{"formula": "TiAl2", "sg": "I4_1/amd", "case": "neutral vacant Ti site (Va_{Ti}), Ti-rich case, periodic cell with 24 atoms", "xc": "TPSS", "remark": "doubtful: it includes the strain energy of another functional's geometry", "formation enthalpy [eV]": 2.34}
{"formula": "L21 MnCo2Si", "case": "substitutional Ta on the Mn site (Ta_{Mn}), substitution level 1/8", "xc": "PBEsol", "net μ_spin per cell [μ_B]": 37.97, "largest atomic spin magnetic moment [μ_B]": 3.034}
{"formula": "(100)-oriented V3PtN surface", "sg": "C2/m", "case": "17.6 Å thick layer", "xc": "r2SCAN+SOC", "DOS within ~0.2 eV of EF [states/eV per atom]": 0.810}
{"formula": "Li2LaBiSe4", "sg": "P2/m", "case": "neutral Li vacancy (site 2 of 2), 32-atom cell, from the pure elements", "xc": "HSE06", "remark": "doubtful: it includes the strain energy of another functional's geometry", "formation enthalpy [eV]": 3.44}
{"formula": "(110)-oriented Au4Ag3Al surface", "sg": "P4/mmm", "case": "10.5 Å thick layer", "xc": "PBEsol", "work function [eV]": 4.68}
{"formula": "Ti2PtAl3", "sg": "P63/mmc", "case": "(10-10) surface, 8.9 Å film", "xc": "HSE06", "DOS within ~0.2 eV of EF [states/eV per atom]": 0.393, "spin polarization ratio near the Fermi energy [%]": -9.99, "largest atomic spin magnetic moment [μ_B]": 1.116}
{"formula": "(110)-oriented Ca5Au4Ge surface", "sg": "P4/mmm", "case": "7.5 Å thick layer", "xc": "HISS", "work function [eV]": 2.93}
{"formula": "ordered Cd0.75Hg0.25S", "sg": "Pm", "case": "substitutional Li on the Cd site (Li_{Cd}) (site 2 of 3), substitution level 1/12", "xc": "PBEsol", "theoretical largest eigenvalue gap in the neighborhood of the Fermi level [eV]": 0.790, "theoretical occupied-unoccupied gap [eV]": 0.000}
{"formula": "YAg8Al4", "sg": "C2/m", "case": "Li substituting for Ag (12-fold site), 1 in 16", "xc": "r2SCAN", "DOS within ~0.4 eV of EF [states/eV per atom]": 0.318}
{"formula": "Mg2NiBr6", "sg": "C2/m", "case": "sheet, 2 layers", "xc": "LDA (VWN)", "magnetization M [μ_B/atom]": 0.22}
{"formula": "ordered Cd0.6Hg0.4S0.6Se0.4", "sg": "C2", "xc": "PET-MAD-S 1.6 (machine-learned potential)", "frequency of the lowest Γ-point optical mode (negative values denote imaginary frequencies) [1/cm]": 27.23}
{"formula": "Cd4HgSe5", "sg": "R3m", "case": "(11-20) surface, 8.6 Å film", "xc": "LDA", "electron affinity χ [eV]": 4.67}
{"formula": "Ca5Ge3", "sg": "I4/mcm", "case": "neutral vacant Ca site (Va_{Ca}) (5-fold site), 32 atoms/cell", "xc": "PBEsol", "remark": "doubtful: the average over energy may be far from the value at the Fermi level itself, and can even change the other way", "DOS within ~0.4 eV of EF [states/eV per atom]": 0.564}
{"formula": "Pd4Te", "sg": "P-421c", "case": "(001) surface, 5.7 Å film", "xc": "vdW-DF2", "DOS within ~0.2 eV of EF [states/eV per atom]": 0.814}
{"formula": "Pb3S2I2", "sg": "C2/m", "xc": "PBEsol", "theoretical E_gap [eV]": 1.28}
{"formula": "Ca2Zn3InGa4", "sg": "C222", "case": "substitutional Hf on the Ca site (Hf_{Ca}), substitution level 1/6", "xc": "r2SCAN+SOC", "DOS within ~0.4 eV of EF [states/eV per atom]": 0.244}
{"formula": "WNi2", "sg": "P6/mmm", "xc": "r2SCAN", "DOS within ~0.4 eV of EF [states/eV per atom]": 0.983}
{"formula": "Cs2SnZn2Te4", "sg": "C2/m", "case": "(010) surface, 4.5 Å film", "xc": "vdW-DF3-opt1", "theoretical E_gap [eV]": 1.27}
{"formula": "Nb5Al3", "sg": "I4/mcm", "xc": "vdW-DF3-opt2", "DOS within ~0.4 eV of EF [states/eV per atom]": 0.770}
{"formula": "NiTeS", "sg": "P3m1", "case": "2D form, 1-layer", "xc": "r2SCAN+D3(BJ)", "remark": "doubtful", "work function [eV]": 4.46}
{"formula": "AgAl6", "sg": "R-3m", "xc": "PET-MAD-S 1.6 (machine-learned potential)", "remark": "without LO-TO splitting", "highest optical phonon frequency at Γ [1/cm]": 336}
{"formula": "(010)-oriented Sr2Au3Ag surface", "sg": "Cm", "case": "9.4 Å thick layer", "xc": "PBEsol", "surface energy σ [J m⁻²]": 0.88}
{"formula": "Ba5CaSi12", "sg": "R3m", "case": "mid pair", "xc": "PBEsol", "DOS within ~0.4 eV of EF [states/eV per atom]": 0.528}
{"formula": "(11-20)-oriented lanthanum fluoride sulfide surface", "sg": "P-6m2", "case": "12.3 Å thick layer", "xc": "vdW-DF-cx", "IP [eV]": 5.25}